DFT results

- β-Ga2O3 (100)/Mo2N interface: r2SCAN with HSE06 band edges (remark: this method failed its lab check) n-SBH 0.02 eV, p-SBH 4.16 eV